[r2SCAN] AgCrPd4 (Pmmm, no. 47): mean Bader basin volume (Cr) = 11.1 Å³, mean Bader basin volume (Pd) = 16.2 Å³, mean Bader basin volume (Ag) = 15.2 Å³
[r2SCAN+rVV10] CdC12N2H10Br2 (P-1): electrons per atom (filled shells, C 2p) = 2.8, band centre from the valence band top (filled shells, C 2p) = -4.96 eV, electrons per atom (filled shells, Br 4p) = 5.7, band centre from the valence band top (filled shells, Br 4p) = -1.17 eV
[r2SCAN+rVV10] Ag3Br2Cl6Re (C2/m, no. 12): resistivity times mean free path along worst axis = 232 ×10⁻¹⁶ Ω m², spin polarisation of current = 100 %
[r2SCAN] AlGa5 (Cmmm, no. 65): permittivity at 633 nm (ε1) = -62, permittivity at 633 nm (ε2) = 18
[r2SCAN+rVV10] AgBaP (P-6m2, no. 187): shear modulus = 35.1 GPa, Young's modulus = 87.9 GPa, Poisson ratio = 0.25, density = 5.93 g/cm³, hydrostatic bulk modulus = 57.8 GPa, universal anisotropy index = 0.24
[r2SCAN+rVV10] Mo3S2Se4Te2W (P3m1, no. 156): electrons per atom (filled shells, W 5d) = 5.3, band centre from the Fermi level (filled shells, W 5d) = -2.49 eV, electrons per atom (filled shells, Mo 4d) = 5.2, band centre from the Fermi level (filled shells, Mo 4d) = -3.51 eV, electrons per atom (filled shells, Te 5s) = 1.8, band centre from the Fermi level (filled shells, Te 5s) = -11.44 eV
[r2SCAN+rVV10] CmTeI (Pmmn): hole mass (along a) = 0.42 m_e, hole mass (along b) = 0.73 m_e, hole mass (along c) = 38 m_e
[r2SCAN+rVV10] N3O9Sc (P21/c, no. 14): mean electron effective mass = 4.10 electron masses